DFT results

Within r2SCAN meta-GGA, Sr2ZrNbO6 (space group P4/mmm) (remark: metallic, and in good metals electrons carry most of the heat) is found to have a K/G of 1.93, a longitudinal acoustic velocity of 7.34 km/s, a speed of sound (transverse waves) of 4.06 km/s, a mean sound velocity vm of 4.52 km/s, a Debye temperature of 562 K and a theoretical minimum κL of 1.5 W/(m K).
Sr₂Mg₂P₃ (space group C2/m) was studied in r2SCAN meta-GGA, where its K/G equals 1.39, its longitudinal acoustic velocity equals 5.87 km/s, its speed of sound (transverse waves) equals 3.56 km/s, its mean sound velocity vm equals 3.93 km/s, its Debye temperature equals 405 K and its theoretical minimum κL equals 0.87 W/(m K).
RbMgCl3 (space group P63/mmc) was studied in r2SCAN+rVV10, where its K/G equals 1.72, its longitudinal acoustic velocity equals 4.26 km/s, its speed of sound (transverse waves) equals 2.44 km/s, its mean sound velocity vm equals 2.71 km/s, its Debye temperature equals 275 K and its theoretical minimum κL equals 0.59 W/(m K).
VCo₆Ga (space group P4/mmm) was studied in r2SCAN meta-GGA (remark: metallic, and in good metals electrons carry most of the heat), where its K/G equals 1.73, its longitudinal acoustic velocity equals 5.43 km/s, its speed of sound (transverse waves) equals 3.10 km/s, its mean sound velocity vm equals 3.45 km/s, its Debye temperature equals 457 K and its theoretical minimum κL equals 1.3 W/(m K).